crystal & space group & system & theory & remark & result \\
\hline
potassium palladium fluoride (KPd₂F₅) & Pnma & - & r2SCAN meta-GGA & - & E above hull 8 meV/atom \\
zirconium ruthenium iridium boride (ZrRu₂IrB) & P4/mmm & - & r2SCAN meta-GGA & - & principal component of the electric field gradient at the ruthenium site -5.19 ×10²¹ V/m²; EFG asymmetry parameter η at the Ru site 0.84 \\
barium manganese platinum antimonide (Ba₂MnPt₃Sb₄) & P4̄m2 & - & r²SCAN+rVV10 & - & principal component of the electric field gradient at the manganese site -0.18 ×10²¹ V/m² \\
α-Cu2P2O7 & C2/c & at 300 K & r2SCAN meta-GGA & - & κph 3.8 W/m·K; lattice thermal conductivity κ_pure of isotopically pure material 3.8 W/m·K; κph with boundary scattering for 100 nm grains 3.1 W/m·K; lattice heat diffusivity 1.5 mm²/s; heat-capacity-weighted mean anharmonic linewidth relative to frequency (%) 2.4 \\
RbY6C2Br12 & P-1 & - & r²SCAN+rVV10 & - & conduction-band effective mass 2.80 mₑ \\
lanthanum platinum chloride (La₆PtCl₁₁) & C2/m & - & r²SCAN+rVV10 & - & average volume per atom 27.8 Å^3/atom \\
niobium molybdenum oxide (Nb₂MoO₈) & P1 & Nb_{Mo}, in the growth limit that most favours this defect & r²SCAN with HSE06 band edges & - & formation energy in the -1 charge state with the Fermi level at the valence band maximum 2.65 eV \\
intermetallic CaIr₂Ga₉ & P6/mmm & Ir-193 Mossbauer data & r2SCAN meta-GGA & - & quadrupole splitting ΔEQ of Ir 0.71 mm/s; principal component of the electric field gradient at the iridium site 4.61 ×10²¹ V/m²; EFG asymmetry parameter η at the Ir site 0.00 \\
Ba₇Pd(BO₃)₆ & R3̄ & p-type carriers & HSE06 with spin–orbit coupling & The holes are so heavy that they may hop rather than move in bands, which the calculation assumes & largest ratio of power factor to scattering time at 300 K 8.6 ×10¹⁰ W/(m K² s); largest ratio of power factor to scattering time at 600 K 8.9 ×10¹⁰ W/(m K² s); largest ratio of power factor to scattering time at 900 K 8.8 ×10¹⁰ W/(m K² s) \\
intermetallic WNi₅Rh₂ & C2/m & - & r²SCAN with spin–orbit coupling & - & mL(Rh) with the spin axis along [−0.97 0 1] 0.034 μB; mL(Rh) with the spin axis along [0.86 0 1] 0.033 μB \\
Ba2ZnMoO6 & Fm-3m & Nb on Mo's site, in the growth that favours it most & r²SCAN with HSE06 band edges & - & defect formation energy at mid-gap 0.31 eV \\
palmierite-type barium orthovanadate & - & Vac_{V}, in the growth limit that most favours this defect & r²SCAN with HSE06 band edges & - & formation energy in the +1 charge state with the Fermi level at the valence band maximum 1.00 eV \\
Sr₂Al₂SiO₇ & P2₁ & - & r2SCAN meta-GGA & - & index of refraction (polarization at polar angle 53° from z, azimuth 180° from x) 1.674; nb 1.675; index of refraction (polarization at polar angle 37° from z, azimuth 0° from x) 1.676 \\
ZnPdRh2O6 & Cmmm & - & r2SCAN meta-GGA & - & spin-wave stiffness 549 meV Å²; magnetic exchange stiffness (Aex) 3.4 pJ/m \\
Ti₂MnIr₂AuGa₂ & Pmm2 & Au-197 Mossbauer data & r2SCAN meta-GGA & - & quadrupole splitting ΔEQ of Au 1.56 mm/s; principal component of the electric field gradient at the gold site 14.6 ×10²¹ V/m²; EFG asymmetry parameter η at the Au site 0.22 \\
Ba4SrSn5O15 & P4/mmm & holes & HSE06 with spin–orbit coupling & - & largest ratio of power factor to scattering time at 300 K 14 ×10¹⁰ W/(m K² s); largest ratio of power factor to scattering time at 600 K 33 ×10¹⁰ W/(m K² s); largest ratio of power factor to scattering time at 900 K 49 ×10¹⁰ W/(m K² s) \\